DFT results

Task: estimate the r2SCAN with half a core hole result for an O atom (of a hydroxyl; neighbours Zn at 1.87 Å (which has 4 O), Zn at 1.93 Å (4 O); H at 0.989 Å; 0.99 Å from the defect) at interstitial H (charge +1; as a hydroxyl; nearest metals Zn at 2.4 Å, Zn at 2.5 Å, Zn at 2.7 Å, In at 3.1 Å and Ga at 3.4 Å) in amorphous InGaZnO4 of low density (5.53 g/cm³) (1 eV broadening, energy scale calibrated to ZnO's measured peak) (remark: such values missed their lab check; a learned potential made the glass; includes a lasting rearrangement of the glass).
Answer: O K-edge XANES onset energy at σ = 0.25 Mb 533.17 eV, O K-edge XAS centroid (528–548 eV) 540.56 eV, energy of the 1st of 2 peaks in the oxygen K-edge X-ray absorption spectrum 535.9 eV and hν at the 2nd of 2 O K-edge absorption maxima 540.9 eV